With r2SCAN+U, we obtain for MnRb₃O₄ (space group P2₁/m) (remark: the magnetic order is undecided) a highest magnetic moment on any atom of 1.55 Bohr magnetons, a magnetisation μ_0M of 0.15 T and an E(lowest non-FM order) − E(FM) of 0.0 meV per magnetic atom.
Calculations on TiF3 (space group Pm-3m) with r²SCAN yield an E_form of -3.63 eV per atom. In the lab, TiF3 (R-3c) shows a formation enthalpy of -343.1 kcal/mol (298 K).
Calculations on Cd₂Ni₃Ce (space group R3m) with r²SCAN (remark: the magnetic order is undecided) yield a net magnetization of 0.00 μ_B/atom.
Calculations on Fe₂BaAsTe₂ (space group Cmcm) with r2SCAN linear response, mean field yield a mean-field Néel temperature T_N from linear-response theory of 1832 K.
With r²SCAN, we obtain for KSr2NbS5 (space group I4/mcm) a net magnetization of 0.00 μ_B/atom.
With r²SCAN, we obtain for InEu₃O (space group Pm3̄m) a computed E_gap of 0.00 eV.
With HSE, we obtain for PdRb₂ICl₅ (space group I4mm) a computed minimum direct energy gap of 1.77 eV.
With r2SCAN+U, we obtain for BeCrO4 (space group F-43m) a cell volume per atom of 17.5 Å3/atom.
Calculations on K2Cu3F11 (space group Immm) with r²SCAN yield an E_form of -2.04 eV per atom.
Calculations on PtNdGe (space group Pnma) with GGA-PBE (remark: 4f moments left out) yield a net magnetization of 0.00 μ_B/atom.
With r2SCAN+U, we obtain for K2CoO3 (space group Cmce) a highest magnetic moment on any atom of 2.85 Bohr magnetons, a magnetisation μ_0M of 0.00 T and an E(lowest non-FM order) − E(FM) of -257 meV per magnetic atom.
Calculations on Li2Hf2CN2 (space group R-3m) with r²SCAN yield a cell volume per atom of 10.7 Å3/atom.